Q: What does PBE give for SiGe (Cm) (pressure: 0.5 GPa)?
A: The average volume per atom is 21.9 Å3/atom.

Task: estimate the PBE result for NaCuH₂S₂ (Pccm) (ε_biax = +1% in the (010) plane, all other strains zero).
Answer: effective mass of electrons 0.34 mₑ